Computed values

Calculations on V_O near the m-ZrO2(001)/a-SiO2 interface (layer: amorphous SiO2, distance from interface 2: 1.9 Å, bonded atoms: 2 Si) with TASK (remark: one site in one model; a metastable level in HSE06; not converged with the cell's size; the same calculation in HSE06 missed its lab check) yield an ε(+2/+1) − E_VBM (monoclinic ZrO2) of 3.23 eV.